Simulation summary

- W3Mo (space group Cmmm): r2SCAN states at Fermi level with spin-orbit coupling 0.38 per eV per atom
- Y4PdTeSe2 (space group P2/m): r²SCAN+rVV10 states at Fermi level with spin-orbit coupling 0.56 per eV per atom
- LaY2PuS4 (space group P2/m): r2SCAN states at Fermi level with spin-orbit coupling 0.58 per eV per atom
- ScHf3V8 (space group Cm): r2SCAN states at Fermi level with spin-orbit coupling 1.16 per eV per atom, cohesive energy with spin-orbit coupling 4.87 eV/atom